Simulation summary

monoclinic HfO2 (P21/c), interstitial Li, charge +1, C1 symmetry
functional: r2SCAN
⟨d(Li–O)⟩ over 2 O neighbors of the defect Li: 1.839 Å
net spin magnetic moment: 0 μB